Calculated properties

According to PBE, W₄Se₅Te₃ (Cm) (remark: doubtful) has an effective mass of electrons of 0.43 m₀.
According to PBE, a sheet of BiSbTe3 has an effective mass of electrons of 0.10 m₀.
According to PBE, Na₂PtO₃ (Fddd) (remark: doubtful: the k-points may have missed a band edge, or a crossing of bands) has an effective mass of electrons of 1.75 m₀.
At the LDA level, beta-CsCl shows an effective mass of electrons of 0.39 m₀.